- the gas-phase dissociative ionization e⁻ + SiH3O → SiH3⁺ + O + 2 e⁻, parent molecule: siloxy radical: B2GP-PLYP-D3(BJ)//ωB97X-D3(BJ) (remark: not checked against measurements) Eth (thermochemical, 0 K) 12.51 eV
- gas-phase ion-pair formation e⁻ + AlCl3(PMe3) → AlCl3⁻ + PMe3⁺ + e⁻: PBE0-D3(BJ)//ωB97X-D3(BJ) (remark: not checked against measurements) Eth (thermochemical, 0 K) 7.83 eV